GdZn (Pm-3m) by DFT (PBE) -> largest atomic moment 7.14 μB, magnetisation 1.86 T, size of the spin polarisation at Fermi level 15 %, lead of parallel spins over the best other order 28.6 meV per magnetic atom; vs measured: saturation moment per atom = 3.75 μB (printed per Gd atom)
Cs3Mo5S10Cl3 (P21) by DFT (r2SCAN) -> net magnetic moment 0.00 μB/atom